Simulation summary

crystal; case; functional; remark; ΔH_298 with respect to the isolated reactants [kJ/mol]
product complex of the gas-phase silylation Cu(hfac)(vtms) + SiH4 → Cu(SiH3)(vtms) + Hhfac; "singlet; Hhfac: hexafluoroacetylacetone (enol), hfac: hexafluoroacetylacetonate, vtms: vinyltrimethylsilane, SiC5H12"; PW6B95-D3(BJ)//ωB97X-D3(BJ); not checked against measurements; 106.2
an intermediate of the gas-phase silylation Pt(CH3)2(CO)2 + SiH4 → Pt(SiH3)(CH3)(CO)2 + CH4; singlet, whose only reacting bonds are the old Pt-C and the new Pt-Si; PW6B95-D3(BJ)//ωB97X-D3(BJ); not checked against measurements; 44.1
reaction intermediate of MoOCl3 + AlH(CH3)2 → MoH(O)Cl2 + Al(CH3)2Cl (ligand exchange, gas phase); doublet, with both the old and the new bonds; PBE0-D3(BJ)//ωB97X-D3(BJ); not checked against measurements; -166.0
product complex of the gas-phase ligand exchange Cu(iPr-amd) + AlH3 → CuH + AlH2(iPr-amd); "singlet; iPr-amd: N,N'-diisopropylacetamidinate"; PBE0-D3(BJ)//ωB97X-D3(BJ); not checked against measurements; -283.1